When an O atom (neighbours Ga at 1.86 Å (which has 4 O), Ga at 1.88 Å (4 O), In at 2.20 Å (5 O); 2.41 Å from the defect) at an O vacancy (charge +2; the missing O was bonded to 2 Ga and 1 Zn; nearest metals Ga at 1.6 Å, Zn at 1.9 Å, Zn at 2.5 Å, Ga at 2.8 Å and Zn at 3.1 Å) in InGaZnO4 with an amorphous structure is calculated with HSE06 on r2SCAN geometries (remark: such values missed their lab check; a learned potential made the glass; includes a lasting rearrangement of the glass), the nuclear quadrupole coupling constant C_Q of ¹⁷O is 6.31 MHz and the electric-field-gradient (EFG) asymmetry η is 0.28.
When the etch step (*O)SiCl3 + HF(g) → *OH + SiCl3F(g) (HF breaking the last Si-O back bond; once the site has reacted with 2 HCl) on SiO2 (amorphous, OH surface density 4.1/nm²) (reacting Si: initial d(Si-O) = 1.61 Å, d(Si-Cl) = 2.01, 2.03, 2.04 Å, 1.61 Å bond broken, 1.45 nm² supercell) is calculated with r2SCAN+rVV10 (remark: one patch of a glass that a learned potential made; one site of one small amorphous model; the surface is metastable, as it has a lower form), the HOMO level of the slab before the etch step (E_vac = 0) is -8.06 eV, the vacuum-referenced lowest unoccupied eigenvalue of the slab prior to the step is -1.65 eV, the slab HOMO energy vs. vacuum after reaction, with any gas-phase product removed is -7.97 eV and the vacuum-referenced energy of the slab's lowest unoccupied state after reaction and desorption of any volatile product is -1.74 eV.
We ran r2SCAN+rVV10 on (cyclopentadienyl)tris(dimethylamido)hafnium adsorbed on a full inhibitor layer of pivalic acid (bound by tBuCOOH + OH* → C5H9O2* + H2O; 3.3 per nm²), less one molecule per cell, on amorphous HfO2 with 6.7 OH per nm² (1.19 nm² cell) (remark: one patch of a glass that a learned potential made) and found that its closest H···H contact between the adsorbed molecule and the surface is 1.99 Å, its Hf height of the precursor above the pristine layer's top heavy atom is -0.5 Å and its net Bader charge on the adsorbed molecule is 0.01 e.
We ran RPBE//rev-vdW-DF2 on the decomposition step of surface-bound cyclic C(CHC)CH(O)CHCHCHCH to cyclic C(CHC)CH(O)CCHCHCH plus adsorbed H on Ru(10-15) and found that its intrinsic activation energy of the surface step, from the adsorbed reactant is 1.63 eV.
We ran r2SCAN+rVV10 on the reaction F(g) → F(surface) on F/Mo(100) with 7.6 F atoms nm⁻² adsorbed on the originally clean surface (periodic surface cell, 0.79 nm² in area) (remark: this method missed its lab check; r2SCAN+rVV10's magnetism here may be an artefact) and found that its ΔE_r averaged over coverage from 0 to this value is -5.46 eV.
When the Σ51 (551)[1-10] symmetric tilt grain boundary in diamond-cubic Si is calculated with HSE06 (remark: not checked against measurements), the grain boundary energy is 0.496 J m⁻².